DFT results

crystal	space group	system	method	remark	result
Hg2MgSTe2	I-4m2, #119	-0.5% (110) biaxial strain	DFT (PBEsol)	-	calculated direct band gap 0.179 eV
In2GaSb3	C2/c	-	HSE06 hybrid DFT	-	density of states N(E) averaged over approximately E_F ± 0.4 eV 0.510 states/eV per atom
Mn2FeSn3	Cmmm, #65	-	PET-OMat-S (machine-learned potential)	-	polycrystalline shear modulus in the Voigt-Reuss-Hill approximation 59.39 GPa; Hill-averaged Young's modulus 140.9 GPa; Poisson's ratio (Hill) 0.186; longitudinal sound velocity v_l (polycrystalline) 4.449 km/s; shear sound speed (polycrystalline) 2.763 km/s; Debye temperature (elastic) 342.4 K
Ba2LaNbO6	C2/m, #12	applied [010]–[100] shear of +3%	r2SCAN meta-GGA	doubtful	electron band mass 0.83 m₀
Cr3Pd	Pm-3n, #223	using the V3Pd cell parameters	PET-OMat-S (machine-learned potential)	-	polycrystalline shear modulus in the Voigt-Reuss-Hill approximation 49.66 GPa; Hill-averaged Young's modulus 130.5 GPa; C11 240.8 GPa; C12 54.64 GPa; C44 31.70 GPa; Poisson's ratio (Hill) 0.314
NbMoW4CN5	Pm	-	r2SCAN-L	doubtful: it includes the strain energy of another functional's geometry	E_f -0.4 eV atom⁻¹
Cs3Rb2CuBiSb	R3m, #160	at 4 gigapascals	CHGNet 0.3.0 (machine-learned potential)	-	V/N 35 Å3/atom
MgCdZn4Se6	P3m1, #156	uniaxially strained by -2.25% along [1-100]	MS-PBEl	-	electron band mass 0.12 m₀
Hg2Cd2S3Te	P4mm	-	MACE-MPA-0 (machine-learned potential)	-	E_f -0.2 eV atom⁻¹
RbPtF6	R-3m, #166	-	DFT (PBEsol)	-	E_f -1.8 eV atom⁻¹
NbMo3Se7Te	P3m1, #156	-	GFN1-xTB (tight binding)	-	density of states N(E) averaged over approximately E_F ± 0.4 eV 0.378 states/eV per atom
Ti3Ni5Al2	P4/mmm, #123	-	SevenNet-0 (machine-learned potential)	-	V/N 13 Å3/atom
La2Pd4Pt2In	C2/m, #12	-	r2SCAN meta-GGA	-	density of states N(E) averaged over approximately E_F ± 0.2 eV 0.396 states/eV per atom
AgCNS	C2/c	-1.5% biaxial strain in the (100) plane	r2SCAN meta-GGA	-	electron band mass 0.77 m₀
Rb2Sc2P2S	I4/mmm, #139	-	OFR2	-	calculated VBM–CBM gap 0.0 eV
LaO2	Fm-3m, #225	-	LDA (VWN)	-	density of states N(E) averaged over approximately E_F ± 0.2 eV 1.886 states/eV per atom; mean Fermi speed 1.641 10⁵ m/s
Ni3Zn3Ga2	Pmmm, #47	-	MACE-MPA-0 (machine-learned potential)	-	bulk modulus K 128 GPa
ZrTi2Si2	P4/mbm, #127	uniaxially strained by -1% along [001]	OFR2	-	density of states N(E) averaged over approximately E_F ± 0.2 eV 0.779 states/eV per atom
IrRu3	C2/m, #12	-	vdW-DF-C09	-	density of states N(E) averaged over approximately E_F ± 0.2 eV 0.970 states/eV per atom; mean Fermi speed 6.296 10⁵ m/s
Mg3La4Ge	P4/mmm, #123	ε_biax = +1.5% in the (110) plane, all other strains zero	PET-OMAD-S (machine-learned potential)	-	E_strain 3.598 meV per atom; ⟨σ_∥⟩ (tension positive) 1.296 GPa
RhCu7	Fm-3m, #225	+2% (001) biaxial strain	DFT (PBEsol)	-	V/N 12 Å3/atom
CsCoTiO4	Cm, #8	-	r2SCAN meta-GGA	-	highest spin moment of any atom 2.860 μB
cubic SrMn7O12	-	-	DFT (PBEsol)	-	density of states N(E) averaged over approximately E_F ± 0.4 eV 0.318 states/eV per atom; highest spin moment of any atom 3.732 μB
La2YIn3S6	C2/m, #12	+1.5% (010) biaxial strain	DFT (PBEsol)	-	electron band mass 0.78 m₀